Simulation summary

Crystal	System	Functional	Remark	Result
bare TiN(100)	reaction InCp → In* + C5H5* (InCp = (cyclopentadienyl)indium), 1.16 nm² cell	r2SCAN+rVV10	-	Bader atomic charge of the In atom taking part in the reaction, at the transition state 0.24 e
bare amorphous InGaZnO4 surface	etch step *In + *OH + HBr(g) → *In-Br + H2O(g) (HBr turning OH into H2O, with its Br going to In; once the site has reacted with 1 HBr), cell area 1.16 nm²	r2SCAN+rVV10	one patch of a glass that a learned potential made; the reference surface relaxed to a lower form	q_TS(In) of the reacting atom (Bader) 1.84 e; q_TS(O) of the reacting atom (Bader) -1.26 e; q_TS(Ga) of the reacting atom (Bader) 1.92 e; q_TS(Br) of the reacting atom (Bader) -0.35 e; q_TS(H) of the reacting atom (Bader) 0.37 e
InP(110) clean surface	reaction Hf(NMe2)4 → Hf(NMe2)3* + NMe2* (dissociative adsorption), surface supercell of 1.47 nm²	r2SCAN+rVV10	the saddle may be that of another motion	Bader atomic charge Q(In) of the reacting atom in the transition-state structure 1.14 e; Bader atomic charge Q(P) of the reacting atom in the transition-state structure -1.21 e; Bader atomic charge Q(Hf) of the reacting atom in the transition-state structure 2.29 e; Bader atomic charge Q(N) of the reacting atom in the transition-state structure -1.18 e
a-SiO2 with 4.1 OH/nm²	reaction O-H* + O-InMe2* → (O)2InMe* + CH4 (later ligand exchange; following O-H* + InMe3 → O-InMe2* + CH4; the grafted In is bonded to one O of the surface), surface supercell of 1.45 nm²	r2SCAN+rVV10	one patch of a glass that a learned potential made	Bader atomic charge Q(In) of the reacting atom in the transition-state structure 1.61 e; Bader atomic charge Q(C) of the reacting atom in the transition-state structure -0.49 e